Simulation summary

orthorhombic InAl$_2$GaP$_3$Sb in Ima2
functional: PBEsol
electron band mass: 0.18 mₑ

tetragonal AgAlGeSe$_4$ in I-4
functional: mBEEF
electron band mass: 0.24 mₑ

triclinic Cd$_2$SiGeP$_3$Bi in P1
functional: LDA
electron band mass: 0.06 mₑ

BaRuO4 in I41/amd
functional: r²SCAN
remark: doubtful
electron band mass: 5.04 mₑ